Computed values

Cd2ZnTe3 [Cmc2_1]; bond-order (force field); lowest optical phonon at the zone centre (negative if imaginary) 46.16 cm⁻¹
ZrTiC2 [Pmmn]; PET-OMAD-S (machine-learned potential); lowest optical phonon at the zone centre (negative if imaginary) 196.0 cm⁻¹